Simulation summary

formula; space group; method; net spin moment [μB/atom]
VSO4; Cmcm; r²SCAN; 0.0
WTi4O11; C2; HSE; 0.0
NiGeSe; P213; r²SCAN; 0.0
Bi4Pb5Ge2Te13; P-1; r²SCAN+rVV10; 0.0
LaGd4Y3O8Te2F4; P4mm; r²SCAN; 0.0
SrBaTe2; R-3m; r²SCAN; 0.0
Co3GeSi5; Cmce; r²SCAN; 0.0
Ir6Ca4O19; I23; r²SCAN; 0.0